Computed values

Within r2SCAN, orthorhombic ZnCoO2 [Pmmm] (remark: doubtful) is found to have a CBM effective mass of 2.32 m_0.
Within SOGGA, hexagonal RbKNaP [P6_3mc] is found to have a CBM effective mass of 0.12 m_0.
CO2 [Cmce] (at 0.5 GPa) was studied in rVV10, where its CBM effective mass equals 0.72 m_0.
monoclinic Hg2Be3Se3Te2 [Cm] (uniaxially strained by +2% along [010]) was studied in r2SCAN, where its CBM effective mass equals 0.15 m_0.
rhombohedral CaMgPH [R-3m] was studied in AM05, where its CBM effective mass equals 0.47 m_0.
tetragonal perovskite strontium stannate (uniaxially strained by -3.6% along [110]) was studied in PBEsol, where its CBM effective mass equals 0.30 m_0.
Within r2SCAN, tetragonal AuCd2GaS4 [I-42m] (using the AgCd2GaS4 cell parameters) is found to have a CBM effective mass of 0.12 m_0.
Within M06-SX, Rb2AgBr7 [I4/mmm] is found to have a CBM effective mass of 0.35 m_0.
Within r2SCAN+D3(BJ), triclinic BiTe2I4 [P-1] (remark: doubtful) is found to have a CBM effective mass of 1.49 m_0.
monoclinic C10H10Br6IN2P [C2/m] was studied in r2SCAN+D3(BJ), where its CBM effective mass equals 0.79 m_0.
Within LDA, HgInTeI [P3m1] (+0.8% biaxial strain in the (0001) plane) is found to have a CBM effective mass of 0.12 m_0.
Within r2SCAN, rhombohedral CaTl2Se2O8 [R-3m] (using the SrTl2Se2O8 cell parameters) is found to have a CBM effective mass of 0.73 m_0.
Within LAK, tetragonal Cs2ScI5 [P4/mmm] (uniaxially strained by -1.5% along [001]) (remark: doubtful) is found to have a CBM effective mass of 2.59 m_0.
Within PBEsol, tetragonal Li10SiP2Se12 [P4_2mc] is found to have a CBM effective mass of 0.43 m_0.
chloranil (C6Cl4O2) (-1.5% equibiaxial strain in (001)) was studied in rVV10 (remark: doubtful), where its CBM effective mass equals 3.34 m_0.
Within HLE17, monoclinic potassium cyanamide [C2/m] is found to have a CBM effective mass of 0.73 m_0.
MgGeAs2 [I-42d] (-1.2% biaxial strain in the (100) plane) was studied in TASK (remark: doubtful), where its CBM effective mass equals 0.49 m_0.
Within GLLB-SC, AgC6F5 [Cmcm] (+2.25% shear strain between [001] and [100]) is found to have a CBM effective mass of 1.69 m_0.
rhombohedral SrAsH [R3m] (+0.75% equibiaxial strain in (0001)) was studied in r2SCAN-L, where its CBM effective mass equals 0.40 m_0.
Within MVS, tetragonal cadmium telluride [P4_2/mnm] (+3.38% shear deformation between [001] and [110]) is found to have a CBM effective mass of 0.18 m_0. In the lab, unstrained CdTe (F-43m) shows an electron mass of 0.11 m_e (298 K).
rhombohedral ZnSc2SnO6 [R3] (using the ZnIn2SnO6 cell parameters) was studied in r2SCAN, where its CBM effective mass equals 0.44 m_0.
Within PBEsol, Cu2HPSe4 [P1] is found to have a CBM effective mass of 0.12 m_0.
Within r2SCAN, orthorhombic AlGaS3 [Pmm2] (using the AlGaSe3 cell parameters) is found to have a CBM effective mass of 0.37 m_0.
cubic aluminum nitride [F-43m] (+4.5% shear deformation between [110] and [001]) was studied in PBEsol (remark: doubtful), where its CBM effective mass equals 0.37 m_0.
Ca2Sn4Se3S3 [P2/m] was studied in r2SCAN, where its CBM effective mass equals 0.22 m_0.
trigonal BaPtTeO6 [P312] was studied in rMGGAC, where its CBM effective mass equals 1.66 m_0.
Within r2SCAN, monoclinic Mg6S5Se [C2/m] (remark: doubtful) is found to have a CBM effective mass of 0.34 m_0.
Within r2SCAN, rhombohedral In4Al3N7 [R3m] is found to have a CBM effective mass of 0.19 m_0.
Within LDA, orthorhombic K4Cu2AsSb [Amm2] (under uniaxial strain of -3% in the [100] direction, other dimensions fixed) is found to have a CBM effective mass of 0.26 m_0.
hexagonal tungsten disulfide [P-6m2] (pressurized to 1.5 GPa) was studied in rev-vdW-DF2, where its CBM effective mass equals 0.59 m_0.
Pb5ZnSe6 [C2/m] was studied in PBEsol (remark: doubtful), where its CBM effective mass equals 0.23 m_0.
triclinic C14H12N2Se4 [P-1] (pressurized to 2 GPa) was studied in HSE06+D3, where its CBM effective mass equals 0.90 m_0.